{"formula": "Hf3Ti3C2N3", "sg": "Cm, monoclinic", "case": "Cu as a dilute alloying solute", "xc": "r²SCAN", "enthalpy of solution of Cu [eV]": 2.79, "solution enthalpy ΔH_sol of Cu at the solid solubility limit [eV]": 2.89, "Cu impurity relaxation volume Ω_rel [Å3]": 10.4}
{"formula": "Mg2CoGa2", "sg": "I4/mmm, tetragonal", "xc": "r²SCAN", "atomic volume [Å³ per atom]": 16.3}
{"formula": "TeSO5", "sg": "P-1, triclinic", "xc": "HSE06", "calculated energy band gap [eV]": 4.95}
{"formula": "NdY2Ta3O12", "sg": "C2/c, monoclinic", "xc": "r2SCAN, of the electrons alone, at long wavelengths", "birefringence": 0.116, "RI": 2.073}
{"formula": "NiTi2S4", "sg": "P2/m, monoclinic", "xc": "r²SCAN", "maximum local magnetic moment [μ_B]": 0.96, "J_s [T]": 0.03, "absolute spin polarisation at the Fermi level [%]": 49}
{"formula": "diiron arsenide", "sg": "P4/nmm, tetragonal", "xc": "r²SCAN", "net spin moment [μ_B/atom]": 0.00}
{"formula": "ZrPt5Si", "sg": "P4/mmm, tetragonal", "case": "(001) facet", "xc": "r²SCAN", "surface energy per unit area [J m⁻²]": 1.81}
{"formula": "LaBiAl2O6", "sg": "Cmc21", "xc": "r²SCAN", "ρ_calc [g/cm3]": 7.54, "signed distance to the hull of all other phases (positive above) [meV per atom]": 38, "E_coh [eV per atom]": 5.97}